First-principles data

Within Boltzmann transport with scattering in proportion to the density of states (r2SCAN's bands fitted to HSE06's, with spin-orbit coupling), Zn4Se3S (P-43m) (temperature: 600, bands: hse06, doping: 19) is found to have a thermopower at n = 10¹⁹ cm⁻³ and T = 600 K with a scattering rate proportional to the density of states of -117 μV K⁻¹ and a Seebeck coefficient at 600 K and a hole concentration of 10¹⁹ cm⁻³ (scattering rate proportional to the DOS) of 340 μV K⁻¹.